Compound, Symmetry, System, Method, Electron work function [eV]
cubic NbRh3, "Pm-3m, #221", (221)-oriented surface, r2SCAN meta-GGA, 4.52
Ta2WSi, P42/nbc, (210) surface, r2SCAN meta-GGA, 4.37
Ti2NiB3, R-3m, "(0001) surface, no spin", r2SCAN meta-GGA, 4.06
tetragonal V2OTe2, "I4/mmm, #139", (001)-oriented surface, r2SCAN+rVV10, 5.12
orthorhombic FeNi2Ge3, "Pnma, #62", (010)-oriented surface, r2SCAN meta-GGA, 4.66
tetragonal Mn4OsIr2Ga, "I4/mmm, #139", (112)-oriented surface, r2SCAN meta-GGA, 4.38
orthorhombic Ti2P, "Pnma, #62", (001)-oriented surface, r2SCAN meta-GGA, 3.94
tetragonal MnGaAs2, "I-42d, #122", (100)-oriented surface, r2SCAN meta-GGA, 5.36